Calculated properties

Crystal, Space group, System, Functional, Remark, Result
Au₂HgSiTe₄, "I4̄2m, no. 121", -, DFT-r2SCAN, without LO-TO splitting, highest zone-center phonon frequency 326 cm⁻¹
Sr2LiSi, Amm2, on the lattice of Sr2CuSi, PBEsol+SOC, -, density of states within about 0.2 eV of the Fermi level 0.706 states/eV per atom; mean Fermi velocity 2.591 10⁵ m/s
HfTiInAl, "P4mm, no. 99", -, PET-OMat-S (machine-learned potential), -, lowest optical phonon at the zone centre (negative if imaginary) 86.20 cm⁻¹
Zn₅S₂Te₃, "R3m, no. 160", -, DFT-PBEsol, -, volume 24 Å³ per atom